Within LDA, ordered PdTeSe$_{0.5}$S$_{0.5}$ [P3m1] (P3m1 order with 38% unlike pairs) is found to have an electronic DOS in a window of about ±0.4 eV centered on the Fermi energy of 0.444 states/eV per atom and a ΔE relative to the P3m1 ordered structure (50% unlike pairs) of 9.973 meV/atom.
MoO$_6$Te [P4mm] was studied in PBEsol, where its Hill shear modulus equals 109.8 GPa, its Young's modulus (Voigt–Reuss–Hill average) equals 273.9 GPa, its second-order elastic constant C$_{11}$ equals 347.2 GPa, its second-order elastic constant C$_{12}$ equals 203.2 GPa, its second-order elastic constant C$_{13}$ equals 42.87 GPa and its second-order elastic constant C$_{33}$ equals 369.4 GPa.
Within PBE, ordered In$_{0.75}$Sc$_{0.25}$N [P$\bar{4}$3m] (on the lattice of Y3ScN4) is found to have a softest optical mode frequency at q = 0 (negative if unstable) of 112.6 cm-1.
Within r2SCAN+rVV10, CN$_4$Ta$_2$Ti$_3$ [Cm] is found to have an electronic DOS in a window of about ±0.2 eV centered on the Fermi energy of 0.504 states/eV per atom.